Task: estimate the v2-sregTM result for Rh$_{3}$Ni (Pm-3m) (remark: doubtful).
Answer: mean Fermi speed 4.147 10⁵ m/s

Q: What does LDA give for L12 AgCu3 (Pm-3m) (remark: doubtful)?
A: The mean Fermi speed is 8.499 10⁵ m/s.

Q: What does vdW-DF-cx give for CrIr (Pmma) (remark: doubtful)?
A: The mean Fermi speed is 3.781 10⁵ m/s.

Task: estimate the LDA result for gamma-ZrH (remark: doubtful).
Answer: mean Fermi speed 3.238 10⁵ m/s

Task: estimate the r2SCAN+D4 result for Sr$_{2}$Ca (I4/mmm) (remark: doubtful).
Answer: mean Fermi speed 3.421 10⁵ m/s

Q: What does LDA give for ZrAu$_{2}$Al (Fm-3m)?
A: The mean Fermi speed is 6.896 10⁵ m/s.

Task: estimate the r2SCAN result for NpPt (Cmcm).
Answer: mean Fermi speed 3.506 10⁵ m/s

Task: estimate the WC result for LuLaO2 (R-3m) (remark: doubtful).
Answer: mean Fermi speed 4.606 10⁵ m/s

Task: estimate the vdW-DF-cx result for BaMg$_{3}$ (Fm-3m) (remark: doubtful).
Answer: mean Fermi speed 3.200 10⁵ m/s

Task: estimate the r2SCAN result for CrB-type TaB (remark: doubtful).
Answer: mean Fermi speed 6.347 10⁵ m/s

Q: What does vdW-DF-cx give for CsCl-type CaPd (Pm-3m) (remark: doubtful)?
A: The mean Fermi speed is 6.469 10⁵ m/s.

Task: estimate the WC result for CaLa (P4/nmm) (remark: doubtful).
Answer: mean Fermi speed 2.958 10⁵ m/s

Task: estimate the PBEsol result for AuAgCuIn (P3m1) (remark: doubtful).
Answer: mean Fermi speed 8.949 10⁵ m/s

Q: What does PBEsol give for InAlNSb (P3m1) (remark: doubtful)?
A: The mean Fermi speed is 4.007 10⁵ m/s.

Q: What does HSE06 give for CaLaYAg (P4mm) (remark: doubtful)?
A: The mean Fermi speed is 2.957 10⁵ m/s.

Task: estimate the r2SCAN+SOC result for La$_{2}$PdGa (P4/mmm).
Answer: mean Fermi speed 4.057 10⁵ m/s

Q: What does r2SCAN+SOC give for MgInSnBi (P4mm) (remark: doubtful)?
A: The mean Fermi speed is 8.539 10⁵ m/s.

Task: estimate the HISS result for Hf2ZnIn (P4/mmm) (remark: doubtful).
Answer: mean Fermi speed 3.981 10⁵ m/s

Task: estimate the PBEsol result for AuSnBi (F-43m).
Answer: mean Fermi speed 7.645 10⁵ m/s

Q: What does AM05 give for SrCaNiZn (R3m) (remark: doubtful)?
A: The mean Fermi speed is 4.307 10⁵ m/s.

Task: estimate the HSE03 result for In$_{3}$Te (P4/mmm).
Answer: mean Fermi speed 9.814 10⁵ m/s

Task: estimate the PBEsol result for HfZr$_{2}$Ag (P4/mmm) (remark: doubtful).
Answer: mean Fermi speed 2.652 10⁵ m/s

Task: estimate the BEEF-vdW result for BaGa (P6$_{3}$/mmc) (remark: doubtful).
Answer: mean Fermi speed 3.448 10⁵ m/s

Task: estimate the HSE06 result for La$_{2}$PtSe (R-3m) (remark: doubtful).
Answer: mean Fermi speed 3.399 10⁵ m/s